Task: estimate the ωB97X-D3(BJ) result for the product complex of the gas-phase ligand exchange Ru(acac)2(CO)2 + AlH3 → RuH(acac)(CO)2 + AlH2(acac) (singlet; acac: acetylacetonate).
Answer: entropy change from the isolated reactants at 298 K and 1 bar -158.3 J/(mol K), length of the additional Ru-Al bond between the two reactants 2.73 Å, Ru-Al Mayer bond order (extra bond between the reactants) 0.31, length of the additional Ru-H bond between the two reactants 1.77 Å, Ru-H Mayer bond order (extra bond between the reactants) 0.46 and length of the additional O-Al bond between the two reactants 2.00 Å

Q: What does ωB97X-D3(BJ) give for the product complex of the gas-phase reaction Hf(CH3)2Cp2 + Si(NH2)4 → Hf(CH3)2(NH2)Cp + Si(NH2)3(cyclo[CHCHCHCHCH]) (singlet; second reactant: a molecular model of an amino group; surface modeled: silicon nitride)?
A: The entropy change from the isolated reactants at 298 K and 1 bar is -154.4 J/(mol K), the length of the additional Hf-N bond between the two reactants is 2.47 Å, the Hf-N Mayer bond order (extra bond between the reactants) is 0.35 and the sum of Hirshfeld charges on the atoms of the first reactant is -0.08 e.

Q: What does ωB97X-D3(BJ) give for the reactant complex of the gas-phase ligand exchange Ni(acac)2 + SiH(CH3)3 → NiH(acac) + Si(CH3)3(OC(CH3)(CHC(CH3)(O))) (triplet; acac: acetylacetonate) (remark: a ground state's spin is unsure)?
A: The entropy change from the isolated reactants at 298 K and 1 bar is -167.8 J/(mol K).

Q: What does ωB97X-D3(BJ) give for the reactant complex of the gas-phase protolysis Ti(N(CH3)2)2Cl2 + N2H4 → Ti(N(CH3)2)2(NH2NH)Cl + HCl (spin-zero state)?
A: The entropy change from the isolated reactants at 298 K and 1 bar is -174.1 J/(mol K) and the sum of Hirshfeld charges on the atoms of the first reactant is -0.17 e.

Q: What does ωB97X-D3(BJ) give for the reactant complex (RC) of SnCl2 + (CH3)3CNH2 → Sn((CH3)3CNH)Cl + HCl, a gas-phase protolysis (spin-zero state)?
A: The entropy change from the isolated reactants at 298 K and 1 bar is -164.5 J/(mol K) and the sum of Hirshfeld charges on the atoms of the first reactant is -0.30 e.

Q: What does ωB97X-D3(BJ) give for the reactant complex (RC) of the gas-phase OAT reaction Ru(CH2CHCHCH2)(CO)2 + N2O → RuO(CH2CHCHCH2)(CO)2 + N2 (spin-zero state)?
A: The entropy change from the isolated reactants at 298 K and 1 bar is -141.8 J/(mol K) and the sum of Hirshfeld charges on the atoms of the first reactant is -0.10 e.

Q: What does ωB97X-D3(BJ) give for the product complex of the gas-phase ligand exchange Rh(hfac)(CO)2 + Zn(C2H5)2 → Rh(C2H5)(CO)2 + Zn(C2H5)(hfac) (singlet; hfac: hexafluoroacetylacetonate)?
A: The entropy change from the isolated reactants at 298 K and 1 bar is -184.7 J/(mol K), the length of the additional Rh-Zn bond between the two reactants is 2.35 Å, the Rh-Zn Mayer bond order (extra bond between the reactants) is 0.52, the length of the additional Rh-C bond between the two reactants is 2.18 Å, the Rh-C Mayer bond order (extra bond between the reactants) is 0.49 and the sum of Hirshfeld charges on the atoms of the first reactant is -0.18 e.

Q: What does ωB97X-D3(BJ) give for the reactant complex of the gas-phase oxidative addition Ru(CH3)Cp(CO) + HBr → RuH(CH3)CpBr(CO) (spin-zero state)?
A: The entropy change from the isolated reactants at 298 K and 1 bar is -145.1 J/(mol K) and the sum of Hirshfeld charges on the atoms of the first reactant is -0.18 e.